[PBE0-D3(BJ)] the gas-phase reaction SiH3(OH) → SiH2(OH) + H: Si-H distance to the leaving ligand in the reactant = 1.488 Å, total Wiberg-Mayer bond order to the leaving ligand = 0.91, relaxed force constant of the bond that breaks = 278 N/m, Bader charge on the leaving ligand in the reactant = -0.69 e, electronic dissociation energy to unrelaxed fragments = 385 kJ/mol